{"formula": "orthorhombic ZrZnCs2Se4", "sg": "Fddd, no. 70", "xc": "HSE06", "calculated direct gap Eg^dir [eV]": 3.45, "calculated energy gap including spin-orbit interaction [eV]": 3.44}
{"formula": "monoclinic Zn4P6S18", "sg": "C2/m, no. 12", "xc": "HSE06+D3", "calculated direct gap Eg^dir [eV]": 2.82, "volumetric mass density [g/cm3]": 2.82, "energy above the convex hull of competing phases [meV per atom]": -4}
{"formula": "monoclinic Mo2Ba3O8", "sg": "C2/c, no. 15", "xc": "r2SCAN", "calculated direct gap Eg^dir [eV]": 0.97}
{"formula": "In2TeS4", "sg": "I4/m", "xc": "HSE06", "calculated direct gap Eg^dir [eV]": 2.63, "calculated energy gap including spin-orbit interaction [eV]": 2.44}